Relaxed structures from a DFT study of these cases:
- a (111) superlattice of perovskite SrTiO3 and BaZrO3; 2 and 2 cation planes in turn, stress-free
- perovskite BaZrO3; stress-free

They can include metastable forms, forms that only their symmetry keeps from distorting, and reference structures, such as a clean host or a free molecule. Many lattices were held, and may come from another functional. Learned potentials proposed many of the starting structures, and made any amorphous part.

A crystal, started in the perovskite structure (4 Ba, 24 O, 4 Sr, 4 Ti and 4 Zr atoms), relaxed in PBEsol with the lattice free:
40
Lattice="4.032 -4.0424 0.0027 4.049 4.0542 8.0836 -4.0294 -4.0452 8.0694" pbc="T T T"
O 2.207 -3.94 2.025
O 1.908 -0.018 1.999
Ti 2.001 -1.983 2.061
O 0.098 -2.126 2.24
O 5.88 -2.099 3.925
O 2.155 -2.065 4.019
Ba 3.966 -0.039 3.989
Sr 3.985 -4.017 4.065
Sr 0.051 -3.947 4.138
O 0.016 -1.931 5.858
O 1.909 -4.062 6.035
Ti 1.948 -2.036 6.028
Zr 6.017 -2.026 6.029
O 2.049 -0.089 6.038
Ti 2.002 -6.027 6.097
O -1.824 -3.941 6.058
O 3.941 -2.119 6.115
O 0.1 -6.17 6.276
Ba 3.967 -4.083 8.025
O 1.849 -2.1 7.958
Sr -0.045 -4.019 8.099
O -1.876 -2.066 8.053
Ba 4.044 0.034 8.068
O 2.241 2.126 8.063
Sr 0.053 -7.991 8.174
O 5.917 2.092 8.169
O 0.018 -5.975 9.894
O 4.051 -1.927 9.915
O 1.949 0.026 10.026
Ti 1.949 -6.08 10.064
O 2.05 -4.133 10.074
O -0.09 -2.12 10.148
Zr 1.986 -2.028 10.062
Zr 6.091 -1.953 10.137
Ba 4.045 -4.01 12.104
O 2.242 -1.918 12.099
O 5.918 -1.952 12.205
O 0.021 -1.928 13.949
O 1.951 -4.018 14.062
Zr 2.06 -1.954 14.17

A crystal, started in the perovskite structure (4 Ba, 24 O, 4 Sr, 4 Ti and 4 Zr atoms), relaxed in r2SCAN+rVV10 with the lattice free:
40
Lattice="4.0478 -4.0481 0 4.0575 4.058 8.1047 -4.0472 -4.0476 8.0943" pbc="T T T"
O 1.938 -1.857 0.092
O 2.172 -3.937 1.938
Ti 2.042 -1.989 2.037
O 1.906 0.004 2.084
O 0.096 -2.086 2.176
Sr 4.045 -4.035 4.039
O 2.091 -2.13 4.033
Ba 3.996 -0.037 3.991
O 1.938 -5.905 4.139
Sr 0.072 -3.96 4.114
O -0.011 -1.948 5.943
O -1.876 -3.937 5.985
Ti 1.979 -2.053 6.021
Zr 6.042 -2.039 6.036
O 2.017 -0.092 5.968
Ti 2.043 -6.037 6.085
O 1.906 -4.044 6.131
O 3.941 -2.103 6.066
O 6.031 0.021 6.147
O 0.096 -6.134 6.223
Ba 3.996 -4.085 8.038
O 1.923 -2.012 7.983
Sr -0.003 -4.035 8.086
O -1.957 -2.13 8.08
Ba 4.056 0.022 8.097
O 2.108 1.993 8.097
Sr 0.072 -8.008 8.162
O -0.011 -5.996 9.991
O 2.018 -4.139 10.015
Ti 1.979 -6.101 10.068
O -0.106 -2.103 10.114
Zr 1.994 -2.039 10.083
O 4.055 -1.936 10.063
Zr 6.12 -1.96 10.162
O 1.983 0.022 10.194
O 1.923 -6.06 12.031
Ba 4.056 -4.026 12.144
O 2.108 -2.055 12.144
O 0.007 -1.935 14.11
Zr 2.073 -1.96 14.209

A crystal, started in the perovskite structure (4 Ba, 24 O, 4 Sr, 4 Ti and 4 Zr atoms), relaxed in LDA with the lattice free:
40
Lattice="3.9928 -4.0188 0.0024 4.0094 4.0306 8.0042 -3.9859 -4.0169 7.9856" pbc="T T T"
O 2.124 -3.906 1.985
Ti 2.007 -1.972 2.019
O 1.893 -0.001 2.008
O 0.094 -2.058 2.289
O 5.777 -2.072 3.889
Ba 3.936 -0.048 3.946
Sr 3.983 -4.006 3.999
O 2.159 -2.073 3.997
Sr 0.072 -3.928 4.074
O -0.017 -1.932 5.773
Ti 1.95 -2.038 5.949
Ti 2.01 -5.99 6.013
O 1.896 -4.019 6.002
O -1.865 -3.905 5.977
Zr 5.969 -2.024 5.961
O 1.983 -0.09 5.963
O 3.894 -2.065 6.1
O 0.098 -6.076 6.283
Ba 3.939 -4.066 7.94
O 1.788 -2.071 7.88
Sr -0.007 -4.005 7.991
O -1.83 -2.072 7.988
Ba 4.013 0.026 7.983
O 2.272 2.103 7.985
Sr 0.075 -7.946 8.068
O 5.788 2.122 8.098
O -0.014 -5.95 9.767
O 4.018 -1.971 9.763
Ti 1.953 -6.056 9.943
O 1.986 -4.108 9.957
Zr 1.979 -2.023 9.953
Zr 6.048 -1.942 10.032
O 1.984 0.026 9.961
O -0.095 -2.064 10.092
Ba 4.016 -3.992 11.977
O 2.275 -1.914 11.979
O 5.792 -1.896 12.092
O 0.029 -1.97 13.755
O 1.988 -3.992 13.955
Zr 2.059 -1.941 14.024
